Computed values

With HSE06 hybrid DFT, we obtain for a (001)-oriented surface of BaMgAg [Pnma] (4.5 Å thick layer) a computed band gap Eg of 0.00 eV. With HSE12s, we obtain for a (001) thin film of Zn₃In (~8 Å thick, outermost In replaced by Pb) a computed band gap Eg of 0.00 eV.